Calculated properties

r2SCAN+rVV10 predicts that Bi8Mo7Se14S12 (R3) has a crystallographic density Dx of 6.26 g/cm^3, an energy relative to the most stable decomposition products of 16 meV per atom and a cohesion energy of 4.01 eV atom⁻¹. r2SCAN meta-GGA gives Ni2KSi2 (I4/mmm, No. 139) a crystallographic density Dx of 3.74 g/cm^3, an energy relative to the most stable decomposition products of 207 meV per atom, a cohesion energy of 4.07 eV atom⁻¹ and a total density of states (TDOS) at EF of 0.46 per eV per atom. When EuO (Fm-3m) is measured, the density is 8.2 g/cm³. r2SCAN meta-GGA predicts that rock-salt europium monoxide has a crystallographic density Dx of 8.68 g/cm^3, an energy relative to the most stable decomposition products of -105 meV per atom, a cohesion energy of 5.54 eV atom⁻¹ and a total density of states (TDOS) at EF of 0.47 per eV per atom. r2SCAN meta-GGA gives Ni6GeSi2 (P-62m, No. 189) a crystallographic density Dx of 8.04 g/cm^3, an energy relative to the most stable decomposition products of 28 meV per atom, a cohesion energy of 4.99 eV atom⁻¹ and a total density of states (TDOS) at EF of 0.32 per eV per atom. r2SCANh predicts that Cu24As7S32At (P-42m, No. 111) has a crystallographic density Dx of 4.63 g/cm^3 and an energy relative to the most stable decomposition products of 42 meV per atom. r2SCAN meta-GGA gives BaB4N5H (P21/c) a crystallographic density Dx of 3.02 g/cm^3, an energy relative to the most stable decomposition products of 26 meV per atom and a cohesion energy of 6.03 eV atom⁻¹. r2SCAN meta-GGA gives Cu2SiO3 (Pnma, No. 62) a crystallographic density Dx of 4.73 g/cm^3, an energy relative to the most stable decomposition products of 148 meV per atom and a cohesion energy of 5.12 eV atom⁻¹. r2SCAN meta-GGA predicts that Sn3ZnO7 (P-1, No. 2) has a crystallographic density Dx of 6.76 g/cm^3, an energy relative to the most stable decomposition products of 49 meV per atom and a cohesion energy of 4.61 eV atom⁻¹. r2SCAN+D4 predicts that Y6N2H4As5 (C2/m, No. 12) has a crystallographic density Dx of 4.82 g/cm^3, an energy relative to the most stable decomposition products of 103 meV per atom and a total density of states (TDOS) at EF of 0.22 per eV per atom. r2SCAN meta-GGA predicts that Zn9C8H12Cl18 (C2, No. 5) has a crystallographic density Dx of 2.51 g/cm^3, an energy relative to the most stable decomposition products of 22 meV per atom and a cohesion energy of 3.53 eV atom⁻¹. r2SCAN meta-GGA gives Mn2GeO6 (Pbcn, No. 60) a crystallographic density Dx of 5.66 g/cm^3, an energy relative to the most stable decomposition products of 28 meV per atom and a cohesion energy of 4.96 eV atom⁻¹. r2SCAN+rVV10 predicts that Mo6AcLiSe6S2 (P-1, No. 2) has a crystallographic density Dx of 6.93 g/cm^3, an energy relative to the most stable decomposition products of 4 meV per atom and a cohesion energy of 4.99 eV atom⁻¹.